mercury cadmium telluride (HgCdTe2) (R3m, #160), 300 K / r2SCAN+rVV10 / cubic anharmonicity of the forces at classical thermal amplitudes as a percentage of the harmonic term: 26 / percentage share of four-phonon interactions in the scattering of heat-conducting phonons: 46 / wave-like tunneling share of κL in percent: 7